First-principles data

## elementary step C2H5* + * → C2H4* + H* on Ru(10-15)
optB88-vdW//rev-vdW-DF2 results
remark: not checked against measurements
reaction energy for separately adsorbed reactants and products: -0.53 eV

## bare Mo(110), reaction HfCl4 → HfCl3* + Cl* at a full inhibitor layer of butylphosphonic acid (bound by BuPO3H2 → PC4H10O3* + ½ H2; 5.9 per nm²), less one molecule per cell,, 1.54 nm² cell
r2SCAN+rVV10 results
remark: not checked against measurements; the reference layer relaxed to a lower form
reaction energy to the adsorbed products, relative to the separated reactants: 1.09 eV